r2SCAN meta-GGA run on BaSc2IrGe (barium scandium iridium germanide) (#129) finished: largest atom-resolved magnetic moment = 0.11 μ_B, spontaneous magnetization = 0.05 T, spin polarization ratio at the Fermi energy (absolute value) = 5 %, energy of the lowest non-ferromagnetic order relative to the ferromagnetic state = 7 meV per magnetic atom
HSE06+D3 run on CrSnAs2 (chromium tin arsenide) (#24) (remark: the magnetic order is undecided) finished: largest atom-resolved magnetic moment = 3.47 μ_B, spontaneous magnetization = 0.49 T, energy of the lowest non-ferromagnetic order relative to the ferromagnetic state = 2 meV per magnetic atom
r2SCAN meta-GGA run on FeNi2Pd3 intermetallic (#65) finished: largest atom-resolved magnetic moment = 3.46 μ_B, spontaneous magnetization = 0.90 T, spin polarization ratio at the Fermi energy (absolute value) = 58 %, energy of the lowest non-ferromagnetic order relative to the ferromagnetic state = 59 meV per magnetic atom
r²SCAN+U run on Mg5NiO6 (Amm2) finished: largest atom-resolved magnetic moment = 1.66 μ_B, spontaneous magnetization = 0.00 T, energy of the lowest non-ferromagnetic order relative to the ferromagnetic state = -49 meV per magnetic atom
r2SCAN meta-GGA run on Co5Ge (cobalt germanide) (#12) finished: largest atom-resolved magnetic moment = 1.90 μ_B, spontaneous magnetization = 1.41 T, spin polarization ratio at the Fermi energy (absolute value) = 53 %, energy of the lowest non-ferromagnetic order relative to the ferromagnetic state = 23.2 meV per magnetic atom
r²SCAN+U run on Cu2NiO4 (copper nickel oxide) (#15) finished: largest atom-resolved magnetic moment = 1.68 μ_B, spontaneous magnetization = 0.00 T, energy of the lowest non-ferromagnetic order relative to the ferromagnetic state = -12 meV per magnetic atom